First-principles data

Ba$_2$Pt [R$\bar{3}$m]; PET-OMAD-S (machine-learned potential); average volume per atom: 43.2 Å3/atom
TiNi2Al [Fm-3m]; HSE06; average volume per atom: 12.5 Å3/atom